Calculated properties

Sr3In2Sn2 (space group Immm) | DFT (r2SCAN) | interband ε2 (0.5 eV): 5.2 | interband ε2 (0.75 eV): 6.4 | interband ε2 (1 eV): 12 | interband ε2 (1.25 eV): 12 | interband ε2 (1.5 eV): 13 | interband ε2 (2 eV): 15
SrMg7Ag5 (space group Imm2) | DFT (r2SCAN) | interband ε2 (0.5 eV): 138 | interband ε2 (0.75 eV): 62 | interband ε2 (1 eV): 34 | interband ε2 (1.25 eV): 17 | interband ε2 (1.5 eV): 11 | interband ε2 (2 eV): 5.6
Mg5Pd2Zn5 (space group Immm) | DFT (r2SCAN) | interband ε2 (3 eV): 9.9 | interband ε2 (5 eV): 3.0
ScTiCoRu (space group P4mm) | DFT (r2SCAN) | interband ε2 (3 eV): 25 | interband ε2 (5 eV): 12
Sc₅Si₂Sb₂ (space group Cmce) | DFT (r2SCAN) | interband ε2 (0.5 eV): 24 | interband ε2 (0.75 eV): 21 | interband ε2 (1 eV): 20 | interband ε2 (1.25 eV): 17 | interband ε2 (1.5 eV): 22 | interband ε2 (2 eV): 15
intermetallic Y₃Ni₂Sn₄ (space group C2/m) | DFT (r2SCAN) | interband ε2 (3 eV): 15 | interband ε2 (5 eV): 9.4
In3Ga (space group P4/mmm) | DFT (r2SCAN) | interband ε2 (0.5 eV): 115 | interband ε2 (0.75 eV): 61 | interband ε2 (1 eV): 46 | interband ε2 (1.25 eV): 47 | interband ε2 (1.5 eV): 30 | interband ε2 (2 eV): 16
platinum gallium sulfide (Pt₃Ga₂S₂) (space group R3̄m) | DFT (r2SCAN) | interband ε2 (0.5 eV): 89 | interband ε2 (0.75 eV): 36 | interband ε2 (1 eV): 19 | interband ε2 (1.25 eV): 17 | interband ε2 (1.5 eV): 19 | interband ε2 (2 eV): 13